First-principles data

Task: estimate the r²SCAN+rVV10 result for a free-standing (111) slab of nonpolar orthorhombic (Pbcn) Hf0.5Zr0.5O2 with 5 cation layers (Miller indices referred to a 4.9 × 5.7 × 5.2 Å cell, alternating Hf and Zr planes, 4 H2O adsorbed per 48 Å² cell on each surface) (remark: not checked against measurements; some molecules are loosely bound and turn easily; sensitive to the arrangement of H).
Answer: average cation Bader charge in cation layer 1 (counted from the surface with the higher vacuum level) 2.68 e, average cation Bader charge in cation layer 2 (counted from the surface with the higher vacuum level) 2.68 e, average cation Bader charge in cation layer 3 (counted from the surface with the higher vacuum level) 2.68 e, average cation Bader charge in cation layer 4 (counted from the surface with the higher vacuum level) 2.68 e and average cation Bader charge in cation layer 5 (counted from the surface with the higher vacuum level) 2.68 e

Task: estimate the r²SCAN+rVV10 result for a free-standing (100) slab of antipolar orthorhombic (Pbca) HfO2 with 6 cation layers (indexing cell 10.0 Å × 5.2 Å × 5.0 Å, HF uptake of 1 per 26 Å² per side) (remark: not checked against measurements).
Answer: average cation Bader charge in cation layer 1 from the surface (averaged over both surfaces) 2.64 e, average cation Bader charge in cation layer 2 from the surface (averaged over both surfaces) 2.65 e and average cation Bader charge in cation layer 3 from the surface (averaged over both surfaces) 2.66 e

Q: What does r²SCAN+rVV10 give for a freestanding (-101)-oriented monoclinic ZrO2 (P21/c) thin film with a thickness of 6 cation layers (pristine surface) (remark: not checked against measurements)?
A: The average cation Bader charge in cation layer 1 from the surface (averaged over both surfaces) is 2.59 e, the average cation Bader charge in cation layer 2 from the surface (averaged over both surfaces) is 2.66 e and the average cation Bader charge in cation layer 3 from the surface (averaged over both surfaces) is 2.67 e.

Task: estimate the r²SCAN+rVV10 result for a freestanding (01-12)-oriented α-Ga2O3 (corundum structure, R-3c) film 4 cation layers thick (indexing cell: 5.0 × 5.0 × 13.4 Å, adsorbates: none) (remark: not checked against measurements).
Answer: average cation Bader charge in cation layer 1 from the surface (averaged over both surfaces) 1.92 e and average cation Bader charge in cation layer 2 from the surface (averaged over both surfaces) 1.96 e

Q: What does r²SCAN+rVV10 give for a free-standing (01-11) film of 6 cation layers cut from hexagonal (P-3m1) La2O3 (indexed using lattice parameters 3.9, 3.9 and 6.1 Å, 2×1 simulation cell, 3 HCl per 55 Å² added to each of the two surfaces) (remark: not checked against measurements; sensitive to the arrangement of H)?
A: The average cation Bader charge in cation layer 1 (counted from the surface with the higher vacuum level) is 2.09 e, the average cation Bader charge in cation layer 2 (counted from the surface with the higher vacuum level) is 2.09 e, the average cation Bader charge in cation layer 3 (counted from the surface with the higher vacuum level) is 2.08 e, the average cation Bader charge in cation layer 4 (counted from the surface with the higher vacuum level) is 2.08 e, the average cation Bader charge in cation layer 5 (counted from the surface with the higher vacuum level) is 2.09 e and the average cation Bader charge in cation layer 6 (counted from the surface with the higher vacuum level) is 2.09 e.

Q: What does r²SCAN+rVV10 give for a free-standing slab model of the anatase (I41/amd) TiO2 (101) surface containing 4 cation layers (2×1 surface unit cell, area 39 Å², H2O adsorbed on both sides, 4 on each) (remark: not checked against measurements)?
A: The average cation Bader charge in cation layer 1 from the surface (averaged over both surfaces) is 2.34 e and the average cation Bader charge in cation layer 2 from the surface (averaged over both surfaces) is 2.36 e.

Q: What does r²SCAN+rVV10 give for a freestanding SnO2 thin film with (110) surfaces and 5 cation layers derived from the orthorhombic α-PbO2-type structure (Pbcn) (indexing cell: 4.7 × 5.7 × 5.2 Å, adsorbates: none) (remark: not checked against measurements)?
A: The average cation Bader charge in cation layer 1 from the surface (averaged over both surfaces) is 2.52 e, the average cation Bader charge in cation layer 2 from the surface (averaged over both surfaces) is 2.60 e and the average cation Bader charge in cation layer 3 from the surface (averaged over both surfaces) is 2.60 e.

Task: estimate the r²SCAN+rVV10 result for an isolated AlN(11-20) slab of 10 cation planes built from the P6_3mc wurtzite phase (pristine surface) (remark: not checked against measurements).
Answer: average cation Bader charge in cation layer 1 from the surface (averaged over both surfaces) 2.35 e, average cation Bader charge in cation layer 2 from the surface (averaged over both surfaces) 2.42 e, average cation Bader charge in cation layer 3 from the surface (averaged over both surfaces) 2.41 e, average cation Bader charge in cation layer 4 from the surface (averaged over both surfaces) 2.42 e and average cation Bader charge in cation layer 5 from the surface (averaged over both surfaces) 2.42 e

Task: estimate the r²SCAN+rVV10 result for a free-standing (0001) film of 10 cation layers cut from layered hexagonal (P63/mmc) GaN (indexing cell: 3.3 × 3.3 × 4.7 Å, adsorbates: none) (remark: not checked against measurements).
Answer: average cation Bader charge in cation layer 1 from the surface (averaged over both surfaces) 1.62 e, average cation Bader charge in cation layer 2 from the surface (averaged over both surfaces) 1.67 e, average cation Bader charge in cation layer 3 from the surface (averaged over both surfaces) 1.67 e, average cation Bader charge in cation layer 4 from the surface (averaged over both surfaces) 1.67 e and average cation Bader charge in cation layer 5 from the surface (averaged over both surfaces) 1.67 e